Computed values

Formula	Symmetry	Case	Functional	Remark	Result	observed
trigonal Sn2SiGe3	P3m1	neutral germanium-on-silicon antisite, supercell of 24 atoms	PBE+D3(BJ)	-	density of states within about 0.4 eV of the Fermi energy 0.081 states/eV per atom	-
tetragonal Co2ZrSi2(100) slab	I4/mmm	thickness t = 5.6 Å	DFT-PBE	doubtful: it includes the strain energy of another functional's geometry	surface energy σ 2.70 J m-2	-
monoclinic Mg2GeSiN4	Pc	-	r2SCAN+D3(BJ)	-	calculated largest Eg near the Fermi energy 3.979 eV; calculated HOMO-LUMO gap 3.979 eV	-
half-Heusler YAuSn(110) slab	-	thickness t = 4.7 Å	DFT-HSE06	-	calculated bandgap 0.71 eV	-
monoclinic InGaAl4P4As2	C2	neutral gallium self-interstitial, 48-atom supercell, referenced to the pure elements	DFT-PBEsol	doubtful	defect formation enthalpy ΔHf 2.86 eV	-
trigonal TiAsCl	P3m1	atomically thin sheet, number of layers: 1	r2SCAN+rVV10	doubtful	E_vac − E_CBM 4.41 eV	-
trigonal Al2AsSb(11-20) slab	P3m1	thickness t = 6.3 Å	DFT-PBE	-	calculated smallest direct gap 0.868 eV	-
hexagonal BaAgAs	P63/mmc	silicon on the arsenic site, 1 out of 8	DFT-PBE	doubtful	total spin moment per cell 0.376 μB; maximum local spin moment 0.033 μB	-
hexagonal InGaSSe	P63mc	atomically thin sheet, number of layers: 1	DFT (LDA)	-	energy of cleavage 0.16 J m-2	-
cubic silver (Ag)	Fm-3m	(001) facet, thickness t = 16.2 Å	DFT-PBEsol	-	surface energy σ 1.10 J m-2	Ag (Fm-3m): mean surface energy 1.14 J/m²
W3MoSe4Te4	Pm	neutral Te vacancy (site 1 of 4), 24-atom cell, from the pure elements	r2SCAN+rVV10	-	defect formation enthalpy ΔHf 2.88 eV	-
tetragonal Fe4Co(001) slab	I4/mmm	thickness t = 7.1 Å	DFT-PBE	-	work function 3.82 eV	-
C49 titanium disilicide(001) slab	-	thickness t = 7.1 Å	PW91	-	density of states within about 0.2 eV of the Fermi energy 0.458 states/eV per atom	-
trigonal NiCdSn2(10-10) slab	P-3m1	thickness t = 3.7 Å	DFT-PBEsol	-	⟨dNN⟩ 2.587 Å; distance between the top and bottom atomic planes of the slab 2.084 Å; shortest interatomic distance d_min 2.552 Å	-
orthorhombic IrSn4(001) slab	Ccce	thickness t = 12.6 Å	r2SCAN+SOC	-	work function 4.39 eV	-
orthorhombic Cs2SnBr2I4(110) slab	Imm2	thickness t = 13.7 Å	PET-OMat-S (machine-learned potential)	-	surface energy σ 0.02 J m-2	-
rhombohedral BiSbSeTe2	R3m	atomically thin sheet, number of layers: 1	r2SCAN+rVV10	doubtful	E_vac − E_CBM 4.66 eV	-
orthorhombic zirconium germanate (ZrGeO4)	Cmmm	-	HSE06@PBE	-	calculated bandgap 3.08 eV	-
monoclinic TiNb2Al9	C2/m	-	DFT (LDA)	-	density of states within about 0.4 eV of the Fermi energy 0.271 states/eV per atom	-
rhombohedral FeNiSi4	R-3m	chromium on the iron site, 1 out of 4	DFT (LDA)	-	density of states within about 0.4 eV of the Fermi energy 0.412 states/eV per atom	-
PdAuSn8	C222	(100) surface, 13.2 Å film	DFT-r2SCAN	doubtful	density of states within about 0.2 eV of the Fermi energy 0.438 states/eV per atom	-
orthorhombic cesium triiodide (CsI3)	Pnma	(001) facet, thickness t = 5.0 Å	DFT-PBEsol	-	E_vac − E_CBM 3.86 eV	-
rhombohedral Pb2STe	R-3m	-	DFT-r2SCAN	-	calculated smallest direct gap 0.912 eV	-
orthorhombic Nb2W3(010) slab	Fmmm	thickness t = 4.5 Å	DFT-PBE	-	work function 4.53 eV	-